Simulation summary

1. gas-phase reaction Pb(NEt2)2 → PbH(NEt2) + EtN=CHMe: CCSD(T)//PBE0-D3(BJ) (remark: not checked against measurements) Δ‡H at 298 K (one step) 112.2 kJ mol⁻¹
2. AlNi (No. 221), W replacing Al (WAl): PBEsol on r²SCAN geometries (remark: not checked against measurements) solution energy of W relative to bulk W and bulk Al 2.33 eV
3. methylated amorphous SiO2 with 2.8 Si-CH3/nm² and 1.4 OH/nm² (model of SiOCH), reaction O-H* + HfCl4 → O-HfCl3* + HCl at a full inhibitor layer of acetic acid (bound by AcOH + OH* → C2H3O2* + H2O; 0.7 per nm²), lateral cell area 1.45 nm², under 10 Pa of gas: transition-state theory on r²SCAN+rVV10 (remark: not checked against measurements; one patch of a glass that a learned potential made; the slab may have a lower form; with estimated vibrations) log10 of the desorption rate constant of the gaseous product in s⁻¹ at 250 °C 12.3, log10 of the reaction probability per impingement at T = 250 °C -6.6
4. the aqueous cleavage of the Si-N bond of SiCl(OH)2-NHSiH3 (a cluster model of nitride with leftover Cl) by water, 3 further explicit waters, in pure water, associative path: ωB97M-V/SMD//B3LYP-D4 (remark: this method missed its lab check) ΔG of the product complex vs. separated reactants (25 °C) -18.2 kJ mol⁻¹
5. the gas-phase reaction SiMe3(NMe2) → SiMe3 + NMe2: ωB97M-V//PBE0-D3(BJ) (remark: not checked against measurements) bond dissociation enthalpy at 298 K 403.3 kJ mol⁻¹, ΔG_rxn at 298 K and 1 bar 348 kJ mol⁻¹, ΔG_rxn at 500 K and 1 bar 310 kJ mol⁻¹, ΔG_rxn at 700 K and 1 bar 273 kJ mol⁻¹
6. In0.5Ga0.5P(110) surface without adsorbates, reaction PH3(g) → PH2* + H* (dissociative adsorption; PH2 goes to the Ga atom and H to the P atom) at two bonded surface atoms (bare Ga and bare P), A = 1.36 nm² per surface cell: transition-state theory on ωB97M-V//r²SCAN+rVV10 (remark: r2SCAN+rVV10 missed its lab check on barriers; one random arrangement of the alloy) lg(r/s⁻¹) per free surface site, gas → TS, 1 Torr, 400 °C -3.3, lg(r/s⁻¹) per free surface site, gas → TS, 1 Torr, 550 °C -2.2, lg(r/s⁻¹) per free surface site, gas → TS, 1 Torr, 700 °C -1.3, log10[k(400 °C)/s⁻¹], starting from the adsorbed state 1.6, log10[k(550 °C)/s⁻¹], starting from the adsorbed state 3.6, log10[k(700 °C)/s⁻¹], starting from the adsorbed state 4.9
7. polar orthorhombic (Pca21) Hf0.5Zr0.5O2 with Ce on 25% of the cation sites, zero stress, one Hf12Zr12Ce8O64 special quasirandom structure (SQS): LDA (remark: not checked against measurements; the polar phase is strongly distorted) bulk modulus (Voigt–Reuss–Hill average) 228 GPa, Hill-averaged shear modulus 92 GPa
8. formation of SiHBr* and an adsorbed hydrogen atom from SiH2Br* on silicon-terminated C49-type TiSi2(021) (Miller indices for a < c < b): r²SCAN+rVV10//rev-vdW-DF2 (remark: the same calculation in rev-vdW-DF2 missed its lab check; the barrier may be too low, as DFT didn't follow the whole path) forward barrier E_a,fwd, referenced to the adsorbed reactant 0.60 eV